Computed values

We ran RPBE on an As dangling bond (backed by one Al, one Ga and one In) near the interface of Al2O3 on As-terminated In0.5Ga0.5As(001) (1.0 Å into the In0.5Ga0.5As from interface 2, the lower As-terminated (001) face of In0.5Ga0.5As against Al2O3, total charge 0, reaction: As-H + NH3 → As-NH2 + H2) (remark: one path at one site in one model; not checked against measurements) and found that its energy of the initial state relative to the neutral passivated site alone and NH3 in the gas is 1.09 eV, its energy of the transition state relative to the neutral passivated site alone and NH3 in the gas is 3.15 eV and its energy of the final state relative to the neutral passivated site alone and NH3 in the gas is 2.11 eV.